Computed values

surface reaction CH3CCHC(CH)O(ads) + O(ads) → CH3CCHC(C)O(ads) + OH(ads) on Mo(321) | harmonic transition-state theory on r2SCAN+rVV10//rev-vdW-DF2 (remark: the same calculation in rev-vdW-DF2 missed its lab check on barriers) | log10 of the forward rate constant in s⁻¹ (200 °C, per site at unit coverages): 1.0 | log10 of the forward rate constant in s⁻¹ (300 °C, per site at unit coverages): 3.1 | log10 of the forward rate constant in s⁻¹ (400 °C, per site at unit coverages): 4.6 | log10 of the backward rate constant in s⁻¹ (300 °C, per site at unit coverages): 4.0
scission of surface-bound SiCl2(CH3)2 into surface-bound SiCl2CH3 and CH3 on Ru(0001) | harmonic transition-state theory on optB88-vdW//rev-vdW-DF2 (remark: the same calculation in rev-vdW-DF2 missed its lab check on barriers; the path may rise further; only an estimate, as no saddle converged; further bonds break past the saddle) | log10 of the forward rate constant in s⁻¹ (200 °C): 9.2 | log10 of the forward rate constant in s⁻¹ (300 °C): 9.7 | log10 of the forward rate constant in s⁻¹ (400 °C): 10.0 | log10 of the backward rate constant in s⁻¹ (300 °C, per site at unit coverages): -0.4 | log10 of the reaction probability per collision from the gas (300 °C): -0.5